When CH3Br (space group Cmc21) is calculated with r2SCAN+rVV10, the mean electron mass is 0.87 m_e.
We ran r2SCAN+rVV10 on H8LiN3 (space group C222_1) and found that its mean electron mass is 0.49 m_e.
We ran r2SCAN+U on VWO4 (space group Pna21) and found that its mean electron mass is 1.90 m_e.
When F3Li9Mg3O16P4 (space group P6_3) is calculated with r2SCAN, the mean electron mass is 0.61 m_e.
When AgF8Li2Rh (space group Cmmm) is calculated with r2SCAN, the mean electron mass is 37.00 m_e.
When Cl6KRb2Y (space group P2_1/c) is calculated with r2SCAN+rVV10, the mean electron mass is 7.60 m_e.
When GaIrS (space group Pmn21) is calculated with r2SCAN, the mean electron mass is 0.69 m_e.
When LaO6Tl3 (space group P2_1/m) is calculated with r2SCAN, the mean electron mass is 0.20 m_e.